We ran r2SCAN+rVV10//rev-vdW-DF2 on the reaction SiH2F2* → SiHF2* + H* on Mo(321) (remark: the same calculation in rev-vdW-DF2 missed its lab check; it probably has a faster way to split) and found that its ETS − EIS, with the adsorbed reactant as initial state is 0.01 eV and its ETS − E(gas-phase reactant) is -2.32 eV.

We ran rev-vdW-DF2 on the surface reaction COH_ads → CO_ads + H_ads on single-crystal Ru(10-15) (remark: this method missed its lab check) and found that its ETS − EIS, with the adsorbed reactant as initial state is 0.37 eV.